First-principles data

According to r2SCAN+rVV10+SOC, LaRu2Ge2N in #69 has a volume of 17.2 Å3/atom.